DFT results

crystal, space group, theory, result
GdTiN₂, R3̄m, r2SCAN, volume 12.0 Å^3/atom
AgInBr₂, Cmcm, HSEsol, calculated band gap Eg 2.48 eV
Pd₃F₁₀, C2/m, r2SCAN, spin polarisation of the current along its most favourable direction 0.0 %; largest altermagnetic splitting between spin-up and spin-down bands 0.00 eV; average AM spin splitting 0.000 eV
NaLaOs₄P₄, Cmmm, r²SCAN+rVV10, formation enthalpy -0.62 eV atom⁻¹